Computed values

PBEsol on r2SCAN+rVV10 geometries gives perovskite-phase CaTiO3 with 1 magnesium and 2 tantalum co-substituted for titanium in every 8 formula units (lowest-energy configuration found, zero stress, space group P1, pseudocubic axes with a ≤ b ≤ c) (remark: not checked against measurements) a mean Born effective charge of Ca along a of 2.43 e, a mean Born effective charge of Ca along b of 2.48 e, a mean Born effective charge of Ca along c of 2.46 e, a mean Born effective charge of Ti along a of 6.73 e, a mean Born effective charge of Ti along b of 6.68 e and a mean Born effective charge of Ti along c of 5.97 e.

PBE0-D3(BJ) gives the gas-phase reaction CoF → Co + F a Co-F distance to the leaving ligand in the reactant of 1.735 Å, a total Wiberg-Mayer bond order to the leaving ligand of 0.60, a relaxed force constant of the bond that breaks of 375 N/m, a Bader charge on the leaving ligand in the reactant of -0.69 e and an electronic dissociation energy to unrelaxed fragments of 416 kJ/mol.

RPBE//rev-vdW-DF2 gives the reaction CH2CHCHCH2* + O* → CH2CHCCH2* + OH* on Mo(110) an activation barrier from the separately adsorbed reactants of 1.42 eV.

r2SCAN+rVV10 predicts that the reaction HfCpCl3 → Hf(C5H5)Cl2* + Cl* (HfCpCl3 = trichloro(cyclopentadienyl)hafnium) at a full inhibitor layer of acetylacetone (enol) (bound by Hacac → C5H7O2* + ½ H2; 2.5 per nm²), less one molecule per cell, on bare ruthenium(0001) (1.57 nm² supercell) (remark: not checked against measurements; the inhibitors move aside, over an unknown barrier) has a reaction energy (from the separated reactants to the adsorbed products) of -1.98 eV.

r2SCAN+rVV10 gives the reaction SiH2Cl2(g) → SiH2Cl* + Cl* (dissociative adsorption) at two neighbouring atoms of a step's edge (bare C and bare C) on otherwise H-covered 4H-SiC(0001) with bilayer steps (2.62 nm² cell) a length of the new Si-C bond in the product of 1.93 Å and a length of the new Cl-C bond in the product of 1.83 Å.

PBEsol on HSE06 geometries gives Ge on Al's site next to a vacancy of Al in alpha-Al2O3 in R-3c (charge +1, spin 3/2, about C3 symmetry, nucleus: Al with 6 O at 1.82 to 2.00 Å, 1.93 Å from the atom with the most spin, mean of 3 alike) (remark: a state with opposed spins is lower; the ground state is unsure) a quadrupole coupling eQVzz/h of ²⁷Al of 3.51 MHz and a net spin on the atom (in its Voronoi cell) of -0.003 electrons.

HSE06+D3(BJ)//r2SCAN+rVV10 predicts that 2-atom Cu cluster on α-cristobalite SiO2(101) with 4.9 F per 100 Å² (most favorable adsorption geometry found, cluster unreacted with the surface) (remark: the same calculation in r2SCAN+rVV10 missed its lab check) has a binding energy per atom against isolated adatoms (positive if bound) of 0.96 eV, an energy to detach one atom as an isolated adatom of 1.93 eV and a binding energy per atom against free atoms (positive if bound) of 1.18 eV.

ωB97M-V//ωB97X-D3(BJ) predicts that the gas-phase dissociative ionization e⁻ + EtCOMe → CH3CO + C2H5⁺ + 2 e⁻ (parent molecule: 2-butanone) has a thermochemical threshold energy at 0 K of 11.52 eV.

r2SCAN+rVV10//rev-vdW-DF2 predicts that AlH3(N(CH3)3) adsorbed on Al/Sc-terminated Al3Sc(111) precovered with 16.4 Al per nm² (surface cell area 1.16 nm²) (remark: the same calculation in rev-vdW-DF2 missed its lab check on clean surfaces; the surface itself rearranges; an adsorbed state may be short-lived; it may split as it lands) has a change in adsorption energy from the clean surface (positive if weaker) of 0.36 eV.

PBE0-D3(BJ) predicts that the gas-phase reaction SiH2Cl2 + H2O → SiHCl2(OH) + H2 (remark: not checked against measurements; the barrier from the reactants' complex may be much higher) has an activation enthalpy at 298 K (one step, from separated reactants) of 123.8 kJ/mol and an activation entropy at 298 K and 1 bar (one step, from separated reactants) of -143 J/(mol K).

DFT (r2SCAN) gives Ir in Fm-3m (in compression along [100], other stresses relaxed) (remark: past the first instability in r2SCAN) a strain energy (at 10% compressive strain) of 235.8 meV/atom, a strain energy (at 12% compressive strain) of 336.5 meV/atom, a strain energy (at 14% compressive strain) of 448.5 meV/atom, a strain energy (at 15% compressive strain) of 505.9 meV/atom and a strain energy (at 16% compressive strain) of 561.5 meV/atom.

ωB97M-V/SMD//B3LYP-D4 predicts that the wet-etch step in which aqueous F⁻ breaks the V-O bond of the V2O5 cluster model VO(OH)2-OVO(OH)2 (extra explicit waters: 3, etchant: 1 M, path: new group binds to the metal first) (remark: this method missed its lab check; includes the metal's uptake of water; the metal may hold too few waters; forms with a further bridge, which can be much lower, were left out) has an electronic energy of the reactant complex relative to the separated reactants of -71.3 kJ/mol, an electronic energy of the first transition state relative to the separated reactants (V-F forms and H transfer) of -58.4 kJ/mol, an electronic energy of the first intermediate relative to the separated reactants (with the bond whole and a new group other than water on the metal) of -100.1 kJ/mol, an electronic energy of the second transition state relative to the separated reactants (2 H transfers) of -76.6 kJ/mol, an electronic energy of the second intermediate relative to the separated reactants (with the bond whole and a new group other than water on the metal) of -79.9 kJ/mol and an electronic energy of the third transition state relative to the separated reactants (V-O breaks) of -62.9 kJ/mol.

ωB97M-V//ωB97X-D3(BJ) gives gaseous CF2CF2CN (remark: not checked against measurements) an adiabatic electron affinity of 2.38 eV.

ωB97M-V//ωB97X-D3(BJ) predicts that the gas-phase DI channel e⁻ + InHF → 2e⁻ + InH⁺ + F (remark: not checked against measurements) has a thermochemical threshold energy at 0 K of 11.61 eV.

r2SCAN+rVV10 gives zinc blende GaN with B on 8.33% of the cation sites (stress-free, one quasi-random Ga44B4N48 cell) (remark: the same calculation in HSE06 missed its lab check) a calculated band gap (counting any defect levels) of 2.41 eV.

r2SCAN+rVV10 gives Y adatom on a free-standing 1H-WS2 monolayer containing a single top-layer S vacancy (at its adsorption site for approach from above) (remark: this method missed its lab check) a height above the sheet's mid-plane of 2.32 Å.

ωB97X-D3(BJ) gives gaseous SiH(CF3)⁺ (doublet, cation of: hydrido(trifluoromethyl)silicon) a Si-H distance of 1.491 Å, a Si-C distance of 1.981 Å and a C-Si-H angle of 113 degrees.

DFT (r2SCAN) gives the rough (110) surface of CsCl-type IrAl with 0.5 ML of self-adatoms on random lattice sites (configurational average (2 samples), supercell area A = 101 Å²) (remark: not checked against measurements; a wider cell would probably scatter more) a fraction of reflected electrons that keep their in-plane wavevector of 0.71 and a fraction of electrons reflected into another band of 0.18.

LAK on r2SCAN geometries predicts that an In atom (bonded to 5 O; 3.82 Å from the defect) (the higher in coupling of 2 such) at interstitial H (charge -1; as H on metal; nearest metals Zn at 1.7 Å, Zn at 1.7 Å, In at 2.7 Å, In at 3.2 Å and Zn at 3.4 Å) in amorphous In-Ga-Zn oxide (In:Ga:Zn = 2:1:2) (remark: such values missed their lab check, which had only other elements; a learned potential made the glass; usually not the lowest form at this charge) has a quadrupole coupling C_Q of ¹¹⁵In of 152 MHz.

DFT (r2SCAN) predicts that a Zn atom (bonded to 5 O at 1.99 to 2.19 Å) (the lower in coupling of 2 such) in InGaZnO4 (amorphous, low density, 5.24 g/cm³) (no defects, quench #5) (remark: such values missed their lab check; a learned potential made the glass) has a quadrupole coupling C_Q of ⁶⁷Zn of -17.0 MHz and a field-gradient asymmetry η of 0.71.

ωB97M-V/SMD//B3LYP-D4 predicts that the splitting of the silicon model compound SiH2(OH)-SiH(SiH3)2 at the Si-Si bond by the HF2⁻ anion in water (1 M etchant, 3 more waters treated explicitly, associative channel) (remark: this method missed its lab check) has a Gibbs energy barrier at 25 °C (largest rise from the reactants or any minimum reached first) of 49.7 kJ/mol, a log10 of the Eyring rate per bond in s⁻¹ (25 °C, 1 mol/L of etchant) of 4.1 and a log10 of the second-order Eyring rate constant per bond in L mol⁻¹ s⁻¹ (25 °C, dilute limit) of 4.1.

optB88-vdW//rev-vdW-DF2 gives adsorbed SiBr4 on silicon-terminated MoSi2(10-11) (hexagonal polymorph) (remark: the same calculation in rev-vdW-DF2 missed its lab check) an adsorption energy (negative if bound) of -0.66 eV and a formation energy (against HBr(g), SiH4(g) and H2(g)) of -3.74 eV.

ωB97M-V/SMD//B3LYP-D4 predicts that H3PO4-mediated Si–O bond scission in aqueous Si(OH)3-OTi(OH)3 (a molecular model of titanium silicate) (1 M etchant, 3 more waters treated explicitly, associative channel) (remark: this method missed its lab check; the change with temperature is unreliable; a lower path may exist; the metal has fewer neighbors than in many solids, so may react far more easily than its film; the metal may hold too few waters; forms with a further bridge, which can be much lower, were left out) has a Gibbs energy barrier at 80 °C (largest rise from the reactants or any minimum reached first) of 87.5 kJ/mol, a log10 of the Eyring rate per bond in s⁻¹ (80 °C, 1 mol/L of etchant) of -0.1, a Gibbs energy barrier at 160 °C (largest rise from the reactants or any minimum reached first) of 106.8 kJ/mol and a log10 of the Eyring rate per bond in s⁻¹ (160 °C, 1 mol/L of etchant) of 0.1.

LAK on r2SCAN geometries gives a Zn atom (bonded to 4 O at 1.96 to 2.02 Å) in a-InGaZnO (In:Ga:Zn = 5:1:6) (no defects, quench #3) (remark: such values missed their lab check; a learned potential made the glass; the sign means little, as η is near 1) a quadrupole coupling C_Q of ⁶⁷Zn of 14.8 MHz.

PBE0-D3(BJ)/SMD//B3LYP-D4 with no outer waters gives the aqueous equilibrium [MoOF2(OH)2]⁻ + HF ⇌ [MoOF3(OH)(H2O)]⁻ (remark: not checked against measurements, and ωB97M-V/SMD's mean absolute error on binding constants is 8.1 log units) a log10 of the equilibrium constant at 25 °C of 4.7.

DFT (r2SCAN) gives RbCu4S3 in P4/mmm (r2SCAN structure) a product ρλ of resistivity and mean free path (constant mean free path, along a) of 21.8 ×10⁻¹⁶ Ω m², a product ρλ of resistivity and mean free path (constant mean free path, along c) of 115 ×10⁻¹⁶ Ω m² and a product ρλ of resistivity and mean free path (constant mean free path, from the conductivity's mean over directions) of 29.9 ×10⁻¹⁶ Ω m².

DFT-LDA predicts that TiO2 with a rutile-type crystal structure ((001) thin film with 50% of the strain needed to lattice-match MoO2, I-4 structure, referred to ideal rutile axes a ≤ b) (remark: the same calculation in PBEsol on the r2SCAN+rVV10 structure missed its lab check) has an optical permittivity along a of 6.78, an optical permittivity along b of 6.78 and an optical permittivity along c of 8.69.

PBE0-D3(BJ)//ωB97X-D3(BJ) predicts that gaseous BeS (name: beryllium monosulfide) (remark: not checked against measurements) has a vertical ionization energy of 9.17 eV, an adiabatic ionization energy of 9.03 eV, a vertical electron affinity of 2.36 eV, an adiabatic electron affinity of 2.44 eV and an anion vertical detachment energy of 2.49 eV.

ωB97M-V with measured sublimation enthalpies and rev-vdW-DF2's formation energy of the solid gives the reaction 5 MoO2Cl2(g) + 22 SiHCl3(g) → Mo5Si3(s) + 19 SiCl4(g) + H2(g) + 10 H2O(g) (remark: this method missed its lab check) a reaction enthalpy at 298 K of -16.81 eV.

one-shot HSE06 on r2SCAN+rVV10 orbitals and geometries predicts that a substrate-free HfO2 film with a thickness of 6 cation layers, cut parallel to the (100) plane of the polar Pca21 crystal (polar axis c, 1×2 cell, bare, doped with 2 N for O and 1 O vacancy per 51 Å² cell, dopants in the second cation layer) (remark: the same calculation in r2SCAN+rVV10 missed its lab check; the doped film is only metastable with the dopants in the middle) has a segregation energy from the film's middle (negative if favorable) of -0.314 eV per N.

r2SCAN+rVV10 predicts that wz-AlN with a cation-site In concentration of 33.3% ((0001)-oriented film at -2% biaxial strain, single Al32In16N48 special quasirandom structure) (remark: this method missed its lab check) has an optical permittivity perpendicular to c of 4.94 and an optical permittivity along c of 5.24.

DFT (r2SCAN) predicts that a Zn atom (with a share of the trapped electrons; neighbours O at 1.96, 2.05 and 2.18 Å; nearest metal Zn at 2.57 Å; 1.5 Å from the defect) at an O vacancy (charge 0; the missing O was bonded to 1 In and 3 Zn; nearest metals Zn at 1.5 Å, Zn at 1.7 Å, In at 1.9 Å, Zn at 2.5 Å and Zn at 3.6 Å) in a-InGaZnO (In:Ga:Zn = 1:1:4) (remark: not checked against measurements; a learned potential made the glass; with the core hole its sign may differ) has an initial-state Zn 1s binding-energy shift (relative to its element's mean in the defect-free film) of 0.92 eV and an initial-state Zn 1s binding-energy shift (relative to the same atom without the defect) of 0.95 eV.